Simulation summary

When Zr3Pd2PtIn3 (space group P-62m) is calculated with r2SCAN, the electronic density of states N(E_F) with SO coupling is 0.33 per eV per atom.
When Ti4Ir2Pd3 (space group C2/m) is calculated with r2SCAN, the ⟨V_Bader⟩(Ti) is 9.6 Å3, the ⟨V_Bader⟩(Ir) is 22.2 Å3 and the ⟨V_Bader⟩(Pd) is 17.9 Å3.
We ran r2SCAN+rVV10 on AuSiTe (space group Pnma) and found that its stiffness matrix element C11 is 61.6 GPa, its stiffness matrix element C12 is 16.3 GPa, its stiffness matrix element C13 is 24.1 GPa, its stiffness matrix element C22 is 76.4 GPa, its stiffness matrix element C23 is 29.2 GPa and its stiffness matrix element C33 is 63.3 GPa.
We ran r2SCAN on Ti7P2S2 (space group Imm2) and found that its Bader partial charge averaged over Ti sites is 1.06 e, its Bader partial charge averaged over P sites is -1.89 e and its Bader partial charge averaged over S sites is -1.81 e.
When SrSnSiS4 (space group P2_1/m) is calculated with HSE06, the calculated bandgap energy is 2.8 eV.
We ran r2SCAN on ZrNbHgC (space group P-3m1) and found that its electric field gradient (EFG) V_zz at zirconium nuclei is 4.59 ×10²¹ V/m², its asymmetry parameter of the electric field gradient at Zr is 0.00, its Zr quadrupolar coupling constant C_Q (absolute value) is 19.6 MHz, its highest pure quadrupole resonance frequency of zirconium is 5.87 MHz, its electric field gradient (EFG) V_zz at niobium nuclei is 4.54 ×10²¹ V/m² and its asymmetry parameter of the electric field gradient at Nb is 0.00.
When NpTa3O10 (space group Fddd) is calculated with r2SCAN, the Ta–O nearest-neighbor distance is 1.84 Å and the Np–O nearest-neighbor distance is 1.85 Å.
We ran r2SCAN shifted to the HSE06 gap on K2NiIO6 (space group C2/m) and found that its direct absorption onset at α = 1 μm⁻¹ is 3.46 eV, its calculated absorption onset energy minus bandgap is 0.70 eV, its direct absorption onset at α = 10 μm⁻¹ is 3.74 eV, its α_direct at λ = 589 nm is 0.00 per μm and its ideal solar conversion efficiency of a 0.5 micron thick PV cell without phonon-assisted absorption is 1.9 %.
When VIr2Zn (space group P4/mmm) is calculated with r2SCAN, the unscreened plasma frequency is 6.58 eV, the square root of the mean-square Fermi velocity is 6.50 ×10⁵ m/s, the electrical resistivity times electron MFP is 7.96 ×10⁻¹⁶ Ω m², the ħω_p,min is 6.45 eV, the largest principal value of ω_p is 6.84 eV and the electrical resistivity times electron mean free path (ρ·λ) for transport along the best axis is 7.21 ×10⁻¹⁶ Ω m².
When Rb3Na2TlBi2 (space group P3m1) is calculated with r2SCAN+rVV10, the electron density-of-states effective mass is 3.0 m_0, the 300 K effective density of conduction-band states N_C is 1.3e+20 cm^-3, the gap to the next-higher conduction band is 0.50 eV, the effective hole mass is 0.98 m_0, the density-of-states mass m_d* for holes is 1.6 m_0 and the valence band effective density of states N_v at 300 K is 4.9e+19 cm^-3.
We ran r2SCAN+U on Na2CaCoCl6 (space group R3) and found that its Co atomic magnetic moment μ(Co) is 2.70 Bohr magnetons.
We ran r2SCAN+rVV10 on KReH2Br8 (space group P-1) and found that its absolute local spin moment on Re including SOC is 1.33 Bohr magnetons and its net μ_spin (SOC) is 1.94 μB per formula unit.
When Ni7Zn2Ga3 (space group Fmmm) is calculated with r2SCAN, the hyperbolic bandwidth is 0.00 eV and the absorptive part ε_2 of the interband dielectric function averaged from 800 to 2500 nm is 34.
When Ti6Co5Cu (space group Immm) is calculated with r2SCAN, the unscreened plasma frequency is 3.85 eV, the square root of the mean-square Fermi velocity is 3.47 ×10⁵ m/s, the electrical resistivity times electron MFP is 12.6 ×10⁻¹⁶ Ω m², the ħω_p,min is 3.76 eV, the largest principal value of ω_p is 3.98 eV and the electrical resistivity times electron mean free path (ρ·λ) for transport along the best axis is 11.7 ×10⁻¹⁶ Ω m².
We ran r2SCAN on K3ErSi2O7 (space group P63/mcm) and found that its energy offset between the first and second valence bands is 0.00 eV.
We ran r2SCAN+rVV10 on Ba2GaSiP (space group P2_1/m) and found that its electron density-of-states effective mass is 1.6 m_0, its 300 K effective density of conduction-band states N_C is 4.9e+19 cm^-3, its gap to the next-higher conduction band is 0.00 eV, its effective hole mass is 0.28 m_0, its density-of-states mass m_d* for holes is 0.62 m_0 and its valence band effective density of states N_v at 300 K is 1.2e+19 cm^-3.